According to DFT-r2SCAN, AlPO₄ (space group C2/c, no. 15) has a magnetic moment per atom of 0.00 μB/atom.

According to DFT-r2SCAN, the (110) facet of Ag₂LuLa (space group Fm3̄m, no. 225) has a workfunction of 3.06 eV.

According to r2SCAN+rVV10, CsZnScTe3 (space group Cmcm) has a volume of 33.4 Å^3/atom.

According to DFT-r2SCAN, Al₂GaCu₂ (space group P3̄m1, no. 164) has a volumetric mass density of 5.70 g/cm3, a formation energy ΔEcp relative to the most competing phases of 56 meV per atom, a cohesive energy per atom of 3.70 eV atom⁻¹ and a N(EF) of 0.25 per eV per atom.

At the a hydrogen-like model (on r2SCAN's band mass) level, Al substituting for Ti (Al_{Ti}) in Ti₂ON₂ (space group Iba2, no. 45) (remark: a hydrogen-like estimate) shows a defect acceptor level above the valence band edge of 0.01 eV and a depth of the deepest CTL from the closest band edge of 0.01 eV.

At the PBEsol level, GaAs: GaAs with 3 As removed, in charge state −1, structure 63fc71 shows an energy relative to the starting structure of -0.08 eV.

At the DFT-r2SCAN level, Na₂SiO₄H₂ (space group C2, no. 5) shows a volumetric mass density of 2.52 g/cm3, a formation energy ΔEcp relative to the most competing phases of 48 meV per atom and a cohesive energy per atom of 4.55 eV atom⁻¹.

Measurements on Al12Re (Im-3) find a density of 3.97 g/cm³ (X-ray). At the DFT-r2SCAN level, Al₁₂Re (space group Im3̄, no. 204) shows a volumetric mass density of 4.05 g/cm3, a formation energy ΔEcp relative to the most competing phases of -23 meV per atom, a cohesive energy per atom of 4.03 eV atom⁻¹ and a N(EF) of 0.19 per eV per atom.